Computed values

According to Boltzmann equation in r2SCAN, tetragonal GaNaTe2 in No. 140 has a mean phonon Γ/ω (r2SCAN, 300 K) of 10.0 %.
According to Boltzmann equation in r2SCAN, BaSO4-type NaBH4 has a mean phonon Γ/ω (r2SCAN, 300 K) of 44.9 %.
According to Boltzmann equation in r2SCAN, tetragonal Ga2ZnCo in No. 136 (temperature: 300) has a mean phonon Γ/ω (r2SCAN, 300 K) of 2.8 % and a r2SCAN BTE coherent share of κ_lat at 300 K of 11.72 %.
At the Boltzmann equation in r2SCAN level, monoclinic Y5TlTe5 in No. 8 (temperature: 300) shows a mean phonon Γ/ω (r2SCAN, 300 K) of 0.8 % and a r2SCAN BTE coherent share of κ_lat at 300 K of 3.31 %.
According to Boltzmann equation in r2SCAN+rVV10, monoclinic Ge3As2P in No. 12 has a mean phonon Γ/ω (r2SCAN, 300 K) of 0.4 %.
According to Boltzmann equation in r2SCAN, Gd5Te7 in P-1 (temperature: 300) has a mean phonon Γ/ω (r2SCAN, 300 K) of 1.1 % and a r2SCAN BTE coherent share of κ_lat at 300 K of 3.63 %.
According to Boltzmann equation in r2SCAN, orthorhombic Cd3SrO4 in No. 65 has a mean phonon Γ/ω (r2SCAN, 300 K) of 8.1 %.
At the Boltzmann equation in r2SCAN level, monoclinic Zn2MoO7S in No. 4 (remark: relaxed again to a c axis 7% shorter than its try's) shows a mean phonon Γ/ω (r2SCAN, 300 K) of 9.7 %.